single V atom on unsupported 1H-phase WS2 monolayer with a W vacancy and three of the S atoms bonded to it also missing, cut from the upper face, where the adatom comes to rest from above, 2D periodic sheet model with 77 atoms by r2SCAN+rVV10 => highest filled level relative to the vacuum (on the atom's side) -5.82 eV, lowest empty level relative to the vacuum (on the atom's side) -5.53 eV
one Nb atom on suspended single-layer 1H-WSe2 with a vacancy cluster of one W plus its six nearest-neighbour Se atoms, as adsorbed, periodic sheet model with 74 atoms by HSE06+rVV10 on r2SCAN+rVV10 geometries => highest filled level relative to the vacuum (on the atom's side) -5.43 eV, lowest empty level relative to the vacuum (on the atom's side) -5.14 eV
one Cs atom on free-standing monolayer 1H-MoTe2 with one Te vacancy in the upper face, where it lands from above, in a periodic sheet of 62 atoms by HSE06+rVV10 on r2SCAN+rVV10 geometries => highest filled level relative to the vacuum (on the atom's side) -4.51 eV, lowest empty level relative to the vacuum (on the atom's side) -3.30 eV
one Ta adatom on freestanding monolayer h-BN with a single V_B, in-plane lattice expanded by 4% biaxially, as adsorbed, periodic sheet model with 71 atoms by HSE06+rVV10 on r2SCAN+rVV10 geometries => highest filled level relative to the vacuum (on the atom's side) -3.65 eV, lowest empty level relative to the vacuum (on the atom's side) -2.02 eV